DFT results

At the r²SCAN with half a core hole level, an O atom (neighbours Zn at 2.01 Å (which has 4 O), Zn at 2.01 Å (4 O), In at 2.15 Å (6 O), In at 2.24 Å (6 O); 2.38 Å from the defect) at an O vacancy (charge +2; the missing O was bonded to 2 In and 1 Zn; nearest metals In at 2.0 Å, In at 2.1 Å, Zn at 2.3 Å, Ga at 3.1 Å and Zn at 3.2 Å) in amorphous InGaZnO4 of low density (5.24 g/cm³) (remark: such values missed their lab check; a learned potential made the glass; includes a lasting rearrangement of the glass) shows an O K-edge XANES onset shift (same atom, with defect minus without) of -0.16 eV and an O K-edge absorption centroid shift relative to the same atom without the defect of -0.35 eV. According to harmonic transition-state theory on RPBE//rev-vdW-DF2, the elementary step CHC(O)O* + O* → CC(O)O* + OH* on Mo(110) has a log10 of the site-normalized forward rate constant in s⁻¹ at unit coverages, 200 °C of -4.0, a log10 of the site-normalized forward rate constant in s⁻¹ at unit coverages, 300 °C of -1.1, a log10 of the site-normalized forward rate constant in s⁻¹ at unit coverages, 400 °C of 0.9 and a log10 k_b (s⁻¹ per site, unit coverages) at 300 °C of 9.4. According to PBE0-D3(BJ)//ωB97X-D3(BJ), gaseous ReO(NMe2) (name: (dimethylamido)oxorhenium) (remark: the singlet is spin-contaminated, so the true gap is probably about twice this) has a triplet-to-singlet electronic energy change of 0.28 eV. According to HSE06 on r²SCAN+rVV10 geometries, a slab model of the orthorhombic Pca21 HfO₂ (001) surface (free-standing, 8 cation layers) (polar axis c, with 1 × (OH⁻ added on the positive face and H⁺ added on the negative face) per 26 Å² cell) (remark: not checked against measurements; sensitive to the arrangement of H; the k-mesh can miss a band edge) has an ionization potential E_vac − E_VBM at the positively polarized surface of 7.54 eV, an ionization potential (IP) of the negative polar face of 7.13 eV, an electron affinity (EA) on the face with positive polarisation charge of 2.52 eV, an electron affinity (negative polarization face) of 2.11 eV and a computed band-gap energy (counting any surface states) of 5.02 eV. According to GGA-PBEsol, B migration by the interstitial mechanism in diamond cubic Si (Fd-3m) (path: the lowest for long-range travel, charge +1) (remark: a rival form or path lies close; the same calculation in r2SCAN missed its lab check) has a volume of migration, defined as +∂E_m/∂p of 19.6 Å^3, a slope of migration energy vs. tensile biaxial strain in the (001) plane of -138 meV/%, a smallest signed change in migration barrier per unit tensile strain over all orientations, uniaxial stress along [110] of -96 meV/% and a maximum strain derivative of the migration barrier over orientations, uniaxial stress along [110] (tensile strain positive) of -33 meV/%. According to rev-vdW-DF2//r²SCAN+rVV10, HfI4 adsorbed on a full inhibitor layer of acetic acid (bound by AcOH + OH* → C2H3O2* + H2O; 3.4 per nm²), less one molecule per cell, on a-SiO₂ with a surface OH coverage of 4.1 per nm² (1.45 nm² cell) (remark: not checked against measurements; one patch of a glass that a learned potential made; the slab has a lower form) has an adsorption energy of the intact molecule, negative when bound of -1.11 eV. According to r²SCAN+rVV10, 6-atom Co nucleus on a Ru(0001) substrate (lowest form found, unreacted with the surface) (remark: this method missed its lab check; the reference is hcp Co, though this method puts fcc lower) has an E_form per atom (vs. bulk metal) of 0.43 eV. At the ωB97M-V//ωB97X-D3(BJ) level, the vapor-phase conversion of RhCl(PF₃) into RhH(OH)Cl(PF₃) via H₂O oxidative addition (remark: this method missed its lab check on transition metals' reaction enthalpies; a species has a lower, rearranged form) shows a ΔH_rxn at 298 K of -16.9 kJ mol⁻¹, a free enthalpy of reaction Δ_rG at 100 °C and 1 bar of 39.8 kJ mol⁻¹, a free enthalpy of reaction Δ_rG at 200 °C and 1 bar of 54.9 kJ mol⁻¹, a free enthalpy of reaction Δ_rG at 300 °C and 1 bar of 69.8 kJ mol⁻¹ and a free enthalpy of reaction Δ_rG at 400 °C and 1 bar of 84.4 kJ mol⁻¹. According to LAK + Landauer transport, the hcp Ru(0001) / about 10 Å of melt-quenched TiN / hcp Ru(0001) junction (the lowest in energy of 3 small samples, listed from the bottom up, close-packed rows parallel) (remark: the same calculation in r2SCAN missed its lab check on sharp joins of pure metals; a learned potential made the glass) has a RA of 4.60 fΩ m², a mean electron reflection probability of 88.7 % and a Landauer conductance per unit area of 0.1925 ×10¹⁵ S/m². At the HSE06 (partly with r²SCAN force constants) + T-matrix and Boltzmann transport level, the B(As) defect in indium arsenide (charge -2, no free-carrier scattering) (remark: the same calculation in r2SCAN missed its lab check on dopants that give free carriers; the defect's scattering is probably a little low) shows a phonon thermal conductivity at room temperature and a defect density of 1 × 10¹⁷ cm⁻³ of 27.2 W m⁻¹ K⁻¹, a κ_ph (T = 300 K, n_def = 1 × 10¹⁸ cm⁻³) of 27.1 W m⁻¹ K⁻¹, a phonon thermal conductivity at room temperature and a defect density of 1 × 10¹⁹ cm⁻³ of 26.2 W m⁻¹ K⁻¹, a lattice thermal conductivity (LTC) with 1 × 10^20 defects/cm^3 at room temperature of 20.7 W m⁻¹ K⁻¹ and a lattice thermal conductivity at room temperature for a defect concentration of 1 × 10²¹ cm⁻³ of 10.7 W m⁻¹ K⁻¹. According to rev-vdW-DF2, CoCl adsorbed on Co(0001) (remark: this method missed its lab check) has a formation energy (reference species: Co(s), HCl(g), H₂(g)) of -0.34 eV. At the harmonic transition-state theory on rev-vdW-DF2 level, the reaction AlH3(N(CH3)3)* → AlH2(N(CH3)3)* + H* on Al/Sc-terminated Al3Sc(111) precovered with 16.4 Al per nm² (1.16 nm² cell) (remark: this method missed its lab check on clean surfaces' barriers; the barrier may be too high, as the path starts above the reactants' lowest state; the surface itself rearranges; may be too fast, as any rise to the separated fragments isn't counted) shows a log10 γ at 300 °C, γ = reaction probability per gas-surface collision of 0.0. At the r²SCAN level, Au diffusion by exchange with a vacancy in nickel monoaluminide (Pm3̄m) (on Al's site, paired with a vacancy of Al, rich limits set by the pure elements or spontaneous vacancies, ignoring other compounds) (remark: this method missed its lab check; diffusion in real samples may be far faster) shows an activation energy of diffusion with equilibrium vacancies, Ni-rich of 3.26 eV and an activation energy of diffusion with equilibrium vacancies, Al-rich of 4.32 eV. According to scalar-relativistic CCSD(T), the neon–phosphorus neutral-atom pair in isolation (lowest electronic state found, relative to the separate atoms) (remark: not checked against measurements) has a pair interaction energy at an interatomic distance of 1.4 Å of 7.034 eV, a pair interaction energy at an interatomic distance of 1.5 Å of 5.347 eV, a pair interaction energy at an interatomic distance of 1.6 Å of 4.233 eV, a pair interaction energy at an interatomic distance of 1.8 Å of 2.968 eV, a pair interaction energy at an interatomic distance of 2 Å of 1.661 eV and a pair interaction energy at an interatomic distance of 2.2 Å of 0.892 eV. According to r²SCAN, F trapped at a vacancy of Ta in Ta2N (P-31m) (F next to 3 Ta and 3 N) has a QTAIM atomic charge q(F) of -0.79 e and a QTAIM atomic basin volume of F of 9.5 Å^3. According to HSE06 on r²SCAN geometries, an O atom (bonded to 2 In and 2 Zn; 3.18 Å from the defect) at interstitial H (charge +1; as a hydroxyl; nearest metals Zn at 2.2 Å, Zn at 2.4 Å, Zn at 2.5 Å, Ga at 2.5 Å and In at 2.7 Å) in amorphous 1:1:2 indium-gallium-zinc oxide (remark: such values missed their lab check; a learned potential made the glass) has a ¹⁷O NMR quadrupolar coupling parameter C_Q of 1.79 MHz. According to transition-state theory on optB88-vdW//r²SCAN+rVV10, the reaction [C4H3S]* + Ru(EtCp)2 → EtCp* + [C4H3S]Ru(EtCp)* (Ru(EtCp)2 = bis(ethylcyclopentadienyl)ruthenium) at a full inhibitor layer of thiophene (bound by thiophene → C4H3S* + ½ H2; 3.9 per nm²), less one molecule per cell, on bare TiN(100) (1.78 nm² cell, gas at 10 Pa) (remark: not checked against measurements; from a constrained structure, not a true saddle; with estimated vibrations) has a lg(k/s⁻¹) for the reaction starting from the adsorbed state, 250 °C of -21.9. At the GGA-PBEsol level, SrTiO₃ (perovskite, 4 f.u. cell, 1 Zr in place of Ti) ((111) film at 0% biaxial strain, space group P1, pseudocubic axes a ≤ b ≤ c, single domain at 0 K and fixed strain) (remark: the same calculation in r2SCAN+rVV10 missed its lab check; for one orientation of the dopants; seems to include a switch that may be irreversible; the cell is polar, so this may be a frozen ferroelectric's response; r2SCAN+rVV10 missed a lab check of how strain shifts anatase's soft mode; omits the quantum motion that keeps real SrTiO3 non-polar) shows an induced out-of-plane polarisation at a field of 1 MV/cm, in the softer sense of 25.78 μC/cm2 and a stored energy density U (E = 1 MV/cm, out of plane, softer polarity) of 7.76 J/cm³. At the PBEsol on HSE06 geometries level, the Co(Si) defect in 4H-silicon carbide (P6₃mc) (4H polytype, charge -2, spin 3/2, on the hexagonal site of Si, about C3v symmetry, nucleus: Si with 4 C at 1.83 to 1.90 Å, 3.07 Å from the atom with the most spin, mean of 3 alike) shows a N↑ − N↓ in the atom's Voronoi cell of 0.022 electrons. According to HISS, missing O atom near the interface of amorphous Hf₀.₅Zr₀.₅O₂ with amorphous SiO₂ (5.6 Å into the amorphous Hf0.5Zr0.5O2 from interface 1, at a site bonded to 3 Zr) (remark: one site in one model; the same calculation in HSE06 missed its lab check) has a thermodynamic charge-state transition energy (+1/0) measured from the valence band top of amorphous Hf₀.₅Zr₀.₅O₂ of 4.97 eV. According to r²SCAN-D4//PBE0-D3(BJ), the gas-phase reaction ScCl2Br → ScCl2 + Br (remark: not checked against measurements) has a BDE at 298 K of 438.2 kJ mol⁻¹. According to rev-vdW-DF2//r²SCAN+rVV10, the reaction AlBr2* + F* + SiBr4(g) → AlBr3* + SiFBr3(g) at a top Al atom (originally bonded to 3 F and 3 O) on fluorine-passivated α-Al₂O₃(0001) with 10.2 fluorine atoms per nm² (in a rebuilt form of the surface, 1.37 nm² cell) (remark: not checked against measurements; a state may be metastable; the starting site has a lower form; the surface has many rebuilt forms, and lower ones may exist) has a reaction energy of the ligand's uptake of -0.04 eV. At the ωB97M-V//ωB97X-D3(BJ) level, F loss from MoSF⁺ to give MoS⁺ in the gas phase (remark: not checked against measurements) shows a 0 K dissociation energy of 4.57 eV. At the r²SCAN+SOC + Boltzmann transport level, Heusler Pd2ScAl (Fm-3m) (remark: the same calculation in r2SCAN missed its lab check; the phonons aren't converged; the lattice has imaginary phonons at 295 K in one or more functionals) shows an electron mean free path λ at 295 K, from the ρλ product and the phonon-limited resistivity of 4.53 nm and a λ_e (current-weighted, T = 295 K) of 5.38 nm. According to r²SCAN, hydrogen interstitial defect in a-In-Zn-O, In/Zn = 1/2 (charge +1, as a hydroxyl whose O is bonded to Zn at 1.95 Å, Zn at 1.97 Å, Zn at 2.03 Å, with the next O 1.53 Å from H) (remark: a learned potential made the glass; this method's wavenumbers just missed their lab check) has a harmonic wavenumber of the O–H stretching mode of 2511 cm^-1, a d(O–H) of 1.027 Å and a QTAIM charge of H of 0.63 e. According to RPBE, the hop of a host Al atom into an adjacent Al vacancy in Al₂Lu (Fd3̄m) (2.72 Å jump with fractional vector 0.25, 0, 0.25) (remark: not checked against measurements) has a migration energy E_m of 0.69 eV. At the r²SCAN-D4//ωB97X-D3(BJ) level, the gas-phase dissociative electron attachment e⁻ + SiF3(OEt) → SiF2(OEt)⁻ + F (remark: not checked against measurements) shows a reaction threshold energy from thermochemistry at 0 K of 5.06 eV. According to transition-state theory on rev-vdW-DF2//r²SCAN+rVV10 (no better than guessing on published processes), the initial uptake of (1-ethyl-1,4-cyclohexadiene)(ethylbenzene)ruthenium after the inhibitor bis(dimethylamino)dimethylsilane (100 Pa; a layer with a one-molecule gap in each cell wherever it stays) on bare TiN(100) versus amorphous SiO2 with 4.1 OH per nm² (precursor at 10 Pa) (remark: this method missed its lab check on sticking probabilities; first steps on ideal surfaces, not a film's selectivity; one patch of a glass that a learned potential made; the limits are for a further step that takes 1 s or no time; the reference surface relaxed to a lower form; the slab has a lower form; this approach missed its lab check on selectivity; uptake on SiO2 is rough; uptake on TiN(100) is rough) has a lower limit of log10 of the uptake rate on TiN(100) over that on SiO₂ at 150 °C of 8.5, a lower limit of log10 of the uptake rate on TiN(100) over that on SiO₂ at 250 °C of 7.0, an upper bound of the log10 uptake-rate ratio of TiN(100) to SiO₂ at 150 °C of 13.0 and an upper bound of the log10 uptake-rate ratio of TiN(100) to SiO₂ at 250 °C of 13.4. At the LDA level, rock-salt GaN doped with 8.33 at.% Yb (cation basis) (stress-free, one quasi-random Ga44Yb4N48 cell) (remark: the same calculation in r2SCAN+rVV10 missed its lab check) shows an energy relative to the wurtzite phase of 725.1 meV per formula unit. At the ωB97M-V/SMD//B3LYP-D4 level, the aqueous reaction HF + H14N6Si4 (SMILES N[Si]1(N)N[SiH2]N[SiH2]N[SiH2]N1) → SiF(NH2)2(NHSiH2NHSiH2NHSiH2NH2) (undissociated molecules at 1 mol/L in pure water, no explicit solvent) (remark: checked against only a few measurements; the continuum hydrates HF too weakly) shows a ΔG at 25 °C of -56.2 kJ mol⁻¹ and an E_el(products) − E_el(reactants) of -95.2 kJ mol⁻¹. At the ωB97M-V//ωB97X-D3(BJ) level, the product complex of the gas-phase ligand exchange In(CH3)3 + AlCl3 → In(CH3)2Cl + Al(CH3)Cl2 (singlet) (remark: not checked against measurements) shows a relative enthalpy at 298 K (vs. separated reactants) of -165.0 kJ mol⁻¹. According to RPBE//rev-vdW-DF2, CH₂NH(ads) → CHNH(ads) + H(ads) on the Cu(111) surface (remark: not checked against measurements) has a surface reaction energy ΔE, each adsorbate in its own cell of 0.73 eV.